DFT results

- cubic yttrium oxide (Ia-3, #206), complex of a N-on-O substitution and H at an interstitial site, charge +1, spin 1/2, about C1 symmetry, nucleus: Y with 5 O at 2.19 to 2.34 Å, 1 N at 2.40 Å and 1 H at 2.66 Å, 2.4 Å from the atom with the most spin: DD-PBE0 on HSE06 geometries (remark: this charge is never the stable one; the isotropic part lacks core polarization) isotropic hyperfine constant a of yttrium-89 5.00 MHz, anisotropic ⁸⁹Y hyperfine parameter b (A∥ = a + 2b) -0.89 MHz
- HfZrO₄ (HZO) (Pc, #7), complex of an Y-on-Zr substitution and a missing O atom, polar orthorhombic phase, Hf and Zr in alternate (001) planes, charge +2, spin 1/2, on the O site with 1 Hf and 2 Zr at a mean 2.11 Å, about C1 symmetry, nucleus: Y with 7 O at 2.18 to 2.79 Å, part of the defect, 2.35 Å from the atom with the most spin: PBEsol on HSE06 geometries (remark: the isotropic part lacks core polarization) isotropic hyperfine constant a of yttrium-89 0.89 MHz, anisotropic ⁸⁹Y hyperfine parameter b (A∥ = a + 2b) -0.66 MHz